Simulation summary

[PBE+D3] InGaAlAs3 (Cm), (010) surface, 4.2 Å film: ionization energy = 5.3 eV
[HSE06@PBE] (11-20)-oriented ordered Ga0.5Al0.5N surface (P3m1), 7.9 Å film: ionization energy = 6.6 eV
[r2SCAN meta-GGA] (010)-oriented ordered Sn0.5Si0.5O2 surface (Cmmm), 15.9 Å film: ionization energy = 7.4 eV
[DFT (PBE)] (11-20)-oriented ordered Mg0.5Cd0.5Te surface (R3m), 4.6 Å film: ionization energy = 5.7 eV
[HSE06 hybrid DFT] Al3GaN4, sheet: ionization energy = 6.0 eV
[PBE+D3] BiSbSe2Te, free-standing 2D crystal: ionization energy = 5.5 eV
[DFT (PBEsol)] (010)-oriented PbZnO2 surface (P21/m), 12.9 Å film (remark: doubtful: the cells may differ in a second way, such as a distortion that only some of them made, so their differences needn't come from the stated change): ionization energy = 4.9 eV
[r2SCAN meta-GGA] boron nitride (BN), Si_N in a sheet, 1 in 16 (remark: doubtful): ionization energy = 5.5 eV
[DFT (PBEsol)] PdPtCl4, free-standing 2D crystal (remark: doubtful): ionization energy = 6.3 eV
[DFT (PBE)] ordered Sn0.5Ge0.5SSe, free-standing 2D crystal: ionization energy = 5.9 eV
[HSE06 hybrid DFT] InGaZnO4 (R3m), (11-20) surface, 6.6 Å film: ionization energy = 7.3 eV
[HSE06@PBE] (11-20)-oriented ordered In0.5Ga0.5P0.5As0.5 surface (R3m), 4.1 Å film: ionization energy = 5.7 eV
[DFT (PBE)] (11-20)-oriented ordered Mg0.5Cd0.25Zn0.25O surface (P3m1), 8.3 Å film: ionization energy = 5.6 eV
[DFT-LDA] ordered Hf0.5Ti0.5S2 (P2/m), free-standing 2D crystal, 3 layers: ionization energy = 6.2 eV
[DFT-LDA] (100)-oriented ordered Zr0.5Ti0.5O2 surface (C2/m), 12.1 Å film: ionization energy = 7.7 eV
[DFT (PBE)] Ga3Al2P5 (R3m), (11-20) surface, 5.8 Å film: ionization energy = 5.5 eV
[HSE06@PBE] (110)-oriented chalcopyrite cadmium germanium phosphide surface (I-42d), 8.1 Å film: ionization energy = 5.7 eV
[DFT (PBE)] BaBiS2F, free-standing 2D crystal: ionization energy = 5.5 eV
[HSE06@PBE] bismuth selenochloride (BiSeCl) (Pnma), (010) surface, 4.2 Å film: ionization energy = 6.4 eV
[DFT (PBE)] (11-20)-oriented ordered InP0.5Sb0.5 surface (P3m1), 8.7 Å film: ionization energy = 4.8 eV
[PBE+D3(BJ)] W2Se3Te (C2/m), sheet, 1 layer (remark: doubtful): ionization energy = 5.1 eV
[DFT (PBEsol)] AlB4As5 (R3m), (11-20) surface, 7.0 Å film: ionization energy = 5.1 eV
[DFT (PBEsol)] In2Ga3As5 (C2), (100) surface, 18.5 Å film: ionization energy = 4.8 eV
[HSE06 hybrid DFT] cadmium(II) oxide (CdO) (Fm-3m), (001) surface, 9.4 Å film: ionization energy = 5.7 eV
[PBE+D3(BJ)] BiSbSTe2 (R3m), free-standing 2D crystal, 1 layer (remark: doubtful): ionization energy = 5.1 eV
[DFT-LDA] BiSb3S2Te4, free-standing 2D crystal: ionization energy = 5.3 eV
[DFT (PBE)] aluminum nitride (AlN), (10-10) surface, 8.1 Å film: ionization energy = 5.6 eV [lab value: AlN (P63mc): ionisation energy 9.5 eV (air-exposed epitaxial film, unchanged after sputter and anneal, synchrotron ARUPS)]
[DFT (PBEsol)] (001)-oriented scheelite-type calcium molybdate surface, 8.7 Å film: ionization energy = 7.5 eV
[DFT (PBE)] (010)-oriented ordered In0.5Ga0.25Al0.25As0.75P0.25 surface (Cm), 10.3 Å film: ionization energy = 5.0 eV
[revTPSS] HfZrS4 (C2/m), sheet, 2 layers: ionization energy = 6.4 eV
[r2SCAN meta-GGA] mercuric sulfate (HgSO4) (Pmn21), (100) surface, 9.8 Å film: ionization energy = 7.9 eV
[HSE06 hybrid DFT] calcium hydride (CaH2) (Fm-3m), (110) surface, 17.1 Å film: ionization energy = 3.3 eV